DFT results

1. 4H-silicon carbide, F-for-C substitution, 4H polytype, hexagonal (h) C site, neutral, 1 unpaired electron, F relaxed off the site, 1e20 defects/cm³, averaged over directions: PBEsol (partly with r²SCAN force constants) + T-matrix and Boltzmann transport (remark: the same calculation in r2SCAN missed its lab check; leaves out scattering by the defect's spin or reorientation; may not be converged in the phonon mesh; from a small supercell, whose images affect the defect strongly; rough, as an atom is too loosely held to be harmonic) thermal conductivity (lattice part, 200 K) 192 W/(m·K), thermal conductivity (lattice part, 400 K) 101 W/(m·K), thermal conductivity (lattice part, 600 K) 72.8 W/(m·K)